DFT results

* FeSrSbO₅ in P1̄, #2: r2SCAN D_calc 5.28 g/cm^3, crystal binding energy relative to isolated atoms 5.02 eV per atom
* SnMnSb₂O₈ in Cmmm, #65: r2SCAN D_calc 6.35 g/cm^3, decomposition energy (negative if stable) 28 meV atom⁻¹, crystal binding energy relative to isolated atoms 4.57 eV per atom, DOS at EF 0.13 per eV per atom
* Hf₁₆Sc₇SrN₁₆ in Fmmm, #69: r2SCAN D_calc 10.06 g/cm^3, decomposition energy (negative if stable) 185 meV atom⁻¹, crystal binding energy relative to isolated atoms 6.73 eV per atom, DOS at EF 0.49 per eV per atom
* V₁₅NbZr₈O₅₆ in R3, #146: r2SCAN D_calc 2.90 g/cm^3, decomposition energy (negative if stable) 8 meV atom⁻¹, crystal binding energy relative to isolated atoms 6.41 eV per atom
* Th₂CN in R3̄m, #166: r2SCAN D_calc 11.05 g/cm^3, decomposition energy (negative if stable) -3 meV atom⁻¹, crystal binding energy relative to isolated atoms 7.16 eV per atom, DOS at EF 0.31 per eV per atom
* Ca2Mg12Pt7 in P-6: r2SCAN D_calc 7.07 g/cm^3, decomposition energy (negative if stable) 16 meV atom⁻¹, crystal binding energy relative to isolated atoms 3.83 eV per atom, DOS at EF 0.33 per eV per atom
* Tl₂CuAs in Cmcm, #63: r2SCAN D_calc 8.81 g/cm^3, decomposition energy (negative if stable) 57 meV atom⁻¹, crystal binding energy relative to isolated atoms 2.73 eV per atom, DOS at EF 0.19 per eV per atom
* TaTiCrO₆ in P4₂nm, #102: r2SCAN D_calc 6.50 g/cm^3, decomposition energy (negative if stable) 1 meV atom⁻¹, crystal binding energy relative to isolated atoms 6.68 eV per atom